First-principles data

Within r2SCAN, a Ga substitutional on B (Ga_B) in YNi3AuB in P-31m, no. 162 (1 out of 6) is found to have a lattice parameter a of 5.138 Å, a c of 7.268 Å, an average bond length at the dopant site (6 nearest neighbors) of 2.240 Å and a volumetric strain based on volume per atom of 2.740 %.

The (101) surface of YV2Al4 in I4/mmm (4.1 Å film) was studied in SOGGA (remark: doubtful: it includes the strain energy of another functional's geometry), where its specific surface energy equals 2.0 J m-2.

Within r2SCAN, a neutral Al antisite on the La site (Al_La) in La3VAlS7 in P63, no. 173 (24-atom host supercell) (remark: not the ground state) is found to have an average outward breathing displacement of the defect's nearest neighbours of -0.116 Å and a greatest distance moved by any host atom of 0.516 Å.

A film, in (100) orientation, of HfNbAg (ca. 8 Å thick, outermost silver exchanged for copper) was studied in HSE06, where its work function Φ equals 3.6 eV.

Within PBEsol, a neutral Ru antisite on the Ta site (Ru_Ta) in TaRu2Fe in Fm-3m, no. 225 (relative to the pure elements, supercell of 32 atoms) (remark: doubtful) is found to have a ΔEf of 2.3 eV.

A Pb substitutional on In (Pb_In) (site 3 of 3) in In3N2P in Cmc21, no. 36 (1 out of 12) was studied in HSE06, where its density of electronic states g(E) within roughly 0.4 eV on either side of the Fermi level equals 0.095 states/eV per atom.

The (010) surface of Sc2MnFeCGe2 in Cm (3.7 Å film) was studied in BLYP, where its work function Φ equals 3.6 eV.

A Te substitutional on P (Te_P) (next to 4 Al) in GaAl5N3P3 in P3m1, no. 156 (1 out of 12) was studied in HSE06, where its theoretical ε(lowest unoccupied) − ε(highest occupied) equals 0.000 eV.

Mg2HfTiP3N in C2/m, no. 12 was studied in MACE-MPA-0 (machine-learned potential), where its enthalpy of formation equals -0.7 eV/atom.

Within PBEsol, a (010)-oriented Sc2GaTe surface in Cmcm, no. 63 (11.0 Å thin film) is found to have a work function Φ of 3.9 eV.

Within HSE06, an In substitutional on Sn (In_Sn) in La3Ir2PtSn3 in P31m, no. 157 (1 out of 9) is found to have a density of electronic states g(E) within roughly 0.4 eV on either side of the Fermi level of 0.418 states/eV per atom.

a (100)-oriented CsRbPdSe2 surface in Imm2, no. 44 (15.3 Å thin film) was studied in HISS, where its conduction band minimum below the vacuum level equals 2.1 eV.

Neutral H in an interstitial position (H_i) in Cs2RuCl2Br4 in I4/mmm, no. 139 (relative to the pure elements, supercell of 36 atoms) was studied in PBEsol, where its ΔEf equals 0.1 eV.

YMnC2 in P63/mmc, no. 194 was studied in PBEsol, where its transverse sound velocity vt of the polycrystalline aggregate equals 4.390 km/s and its Debye temperature from elastic constants equals 640.7 K.

A neutral Zn vacancy (next to 2 Pd and 10 Zn) in PdZn5 in P-62m (36-atom cell) was studied in HISS, where its density of electronic states g(E) within roughly 0.4 eV on either side of the Fermi level equals 0.224 states/eV per atom.

a (11-20)-oriented lutetium oxyselenide surface in P-3m1, no. 164 (5.6 Å thin film) was studied in r2SCAN, where its E_vac − E_VBM equals 4.4 eV.

Within PBEsol, NaAgGaAlO4 in I-4, no. 82 is found to have a modulus of rigidity (Hill average) of 33.29 GPa, a Hill Young's modulus EH of 89.95 GPa, a C11 of 149.7 GPa, a C12 of 79.96 GPa, a C13 of 89.77 GPa and a C33 of 104.0 GPa.

Within r2SCAN+SOC, a (100)-oriented In3Al2As4Sb surface in Imm2, no. 44 (8.5 Å thin film) (remark: doubtful: it includes the strain energy of another functional's geometry) is found to have a specific surface energy of 0.6 J m-2.

a (311)-oriented platinum surface (7.1 Å thin film) was studied in HSE12s, where its work function Φ equals 5.7 eV. When Pt (Fm-3m) is measured, the work function is 5.32 eV (effective work function).

Within r2SCAN+rVV10, a neutral vacant Pd site (Va_Pd) (site 1 of 3) in PdNi2Se2 in C2/m, no. 12 (40-atom host supercell) is found to have a density of electronic states g(E) within roughly 0.4 eV on either side of the Fermi level of 0.744 states/eV per atom.

Within PBEsol, Lu substituting for Ta in alpha-Ta2C in P-3m1 (1 in 18) is found to have a density of electronic states g(E) within roughly 0.4 eV on either side of the Fermi level of 0.424 states/eV per atom.

Within PET-OMAD-S+D3(BJ) (machine-learned potential), TaMoReS6 in Cm, no. 8 is found to have an enthalpy of formation of -1.0 eV/atom.

Within HSE12s, a film, in (001) orientation, of RhPtPd4 (about 13 Å thick, orientation given in the ordered crystal's axes, with copper in place of the outermost palladium) is found to have a theoretical band gap Eg of 0.0 eV.

YRh2B2C in I4/mmm was studied in PBEsol, where its cell volume per atom equals 12 Å³ per atom.